Calculated properties

Within rev-vdW-DF2, a sheet of GeSb2Te4 (bilayer, 180° twist, Te on top of Sb) is found to have a cell length a of 4.244 Å, a nearest-neighbor distance averaged over all atoms of 2.984 Å, a vertical distance between the top and bottom atoms of 25.18 Å and a center-to-center interlayer distance of 14.07 Å.